Compound  Symmetry  Case  Method  Remark  Result
Cd2Hg2ZnSe3S2  Cm  ε_biax = +1% in the (100) plane  HSE06  -  lattice constant a 14.00 Å; b 4.238 Å; lattice parameter c 10.46 Å; ρ_calc 6.160 g cm⁻³; mean NN distance 2.533 Å; smallest first-neighbour distance of mercury 2.570 Å
SrPd2CdAl  I-4m2  -  r2SCAN  doubtful: the k-mesh, or the interpolation on it, may be too coarse  lattice constant a 4.324 Å; lattice parameter c 11.54 Å